First-principles data

Q: What does r²SCAN on r²SCAN+rVV10 geometries give for a C atom (bonded to O and Ru, and to 2 Mo of the surface) of intact adsorbed tricarbonyl(1,3-cyclohexadiene)ruthenium on Mo(110)-(2×1) with 0.5 ML of O in threefold hollow sites (at a coverage of 0.89/nm²) (remark: at best metastable, as a reacted form is lower)?
A: The ground-state partial charge on C from Bader analysis is 0.40 e, the final-state Bader charge of C, including the core-hole charge is -0.28 e and the core-hole-induced increase in the adsorbate's Bader electron count (overestimates CT) is 1.04.

Q: What does r²SCAN on r²SCAN+rVV10 geometries give for a C atom (in C3H9OSi; bonded to 3 H and O) of the adsorbed product of the step O-SiMe3* + H2O2 → O-SiMe2(OMe)* + H2O (earlier: SiMe3(NMe2) binds at O-H and loses NMe2 as HNMe2) on α-cristobalite SiO2(101) with 4.9 Q³ silanols/nm² (at a coverage of 0.61/nm²) (remark: the product may have lower forms)?
A: The ground-state partial charge on C from Bader analysis is 0.47 e, the final-state Bader charge of C, including the core-hole charge is -0.59 e and the core-hole-induced increase in the adsorbate's Bader electron count (overestimates CT) is 0.07.

Task: estimate the r²SCAN on r²SCAN+rVV10 geometries result for a C atom (bonded to 4 F) of intact adsorbed CF4 on bare monoclinic HfO2(-111) (coverage 0.76 per nm²).
Answer: ground-state partial charge on C from Bader analysis 2.62 e

Q: What does r²SCAN on r²SCAN+rVV10 geometries give for a C atom (bonded to 3 C, and to Ru of the surface) of intact adsorbed Ru(EtCp)2 on pristine RuAl (110) facet (at a coverage of 1.00/nm²) (remark: partly dissociated, with a bond stretched by over 18%; at best metastable, as a reacted form is lower)?
A: The ground-state partial charge on C from Bader analysis is -0.10 e, the final-state Bader charge of C, including the core-hole charge is -1.15 e and the core-hole-induced increase in the adsorbate's Bader electron count (overestimates CT) is 0.91.